Simulation summary

r2SCAN gives Ba6Zn5In in Cmmm an average Bader charge of Ba of 1.06 e, an average Bader charge of Zn of -1.01 e and an average Bader charge of In of -1.27 e.